Computed values

compound	space group	case	theory	remark	result
Ag3Sn	Pm-3m	Au substituting for Ag, 1 in 24	OFR2	doubtful: it includes the strain energy of another functional's geometry	substitution energy -0.18 eV
Pb$_{3}$CaGe$_{2}$O$_{8}$	C2	-	DFT (PBEsol)	-	mean electron mass 1.26 m_e
MoW$_{4}$S$_{10}$	R3m	V$_\text{W}^{0}$ center (site 4 of 4), 45 atoms per supercell	GFN1-xTB (tight binding)	doubtful: it relaxed to a cell whose proportions differ from the given one's by over 8%	theoretical widest gap near the Fermi level 0.342 eV; theoretical gap between filled and empty levels 0.342 eV
Ga$_{7}$InP$_{8}$	R3m	-	DFT (r2SCAN)	-	lattice constant a 3.892 Å; lattice constant c 76.50 Å